Calculated properties

r2SCAN meta-GGA run on Ti₇O₉ [C2/m] finished: net magnetic moment μ = 0.00 μB per atom
r2SCAN meta-GGA run on tin monoselenide [P6₃mc] finished: net magnetic moment μ = 0.00 μB per atom
r2SCAN meta-GGA run on ZrTi2BeN [Cmcm] finished: net magnetic moment μ = 0.00 μB per atom
r2SCAN+rVV10 run on WTlF₇ [R3] finished: net magnetic moment μ = 0.00 μB per atom
vdW-DF-cx run on Pb3WO6 [R3] finished: net magnetic moment μ = 0.00 μB per atom
r2SCAN+rVV10 run on PdSe₂Cl₆ [P1̄] finished: net magnetic moment μ = 0.00 μB per atom
r2SCAN meta-GGA run on NaTaO₅Te [C2/m] finished: net magnetic moment μ = 0.00 μB per atom
HSE06 hybrid DFT run on CaSiP₂ [I4̄2d] finished: net magnetic moment μ = 0.00 μB per atom